Computed values

AlB2AsPSb in Cm / LDA (remark: doubtful: it includes the strain energy of another functional's geometry) / energy relative to the composition-weighted average of AlB2P2Sb and AlB2As2Sb in their P3m1 forms: 0.464 meV/atom